First-principles data

compound; space group; method; result
TeO3; P42/mnm; HSE06; "HSE06 conduction-band complexity factor 1; smallest principal electron effective mass (HSE06) 0.36 m_e; HSE06 conduction-band effective mass in the heavy-mass direction 0.38 m_e; min[E_CB2(k) − E_CB1(k)] for k near the CBM (HSE06) 1.5 eV; assured electron complexity factor (HSE06) 1; assured conduction-band density of states effective mass at the HSE06 level 0.36 m_e"
ZnIn2SnP4; I-42m; HSE06; "HSE06 conduction-band complexity factor 0.9; smallest principal electron effective mass (HSE06) 0.10 m_e; HSE06 conduction-band effective mass in the heavy-mass direction 0.11 m_e; min[E_CB2(k) − E_CB1(k)] for k near the CBM (HSE06) 0.67 eV; assured electron complexity factor (HSE06) 0.9; assured conduction-band density of states effective mass at the HSE06 level 0.10 m_e"
ordered Hg0.5Cd0.5S; I-42d; HSE06; "HSE06 conduction-band complexity factor 0.9; smallest principal electron effective mass (HSE06) 0.13 m_e; HSE06 conduction-band effective mass in the heavy-mass direction 0.13 m_e; assured electron complexity factor (HSE06) 0.9; assured conduction-band density of states effective mass at the HSE06 level 0.12 m_e; smallest HSE06 direct gap between the first and second conduction bands near the band edge (up to 5 eV) 3.04 eV"
ordered HgIn0.25Ga1.75O4; Pmc2_1; HSE06; "HSE06 conduction-band complexity factor 1; smallest principal electron effective mass (HSE06) 0.29 m_e; HSE06 conduction-band effective mass in the heavy-mass direction 0.48 m_e; min[E_CB2(k) − E_CB1(k)] for k near the CBM (HSE06) 0.88 eV; assured electron complexity factor (HSE06) 1; assured conduction-band density of states effective mass at the HSE06 level 0.39 m_e"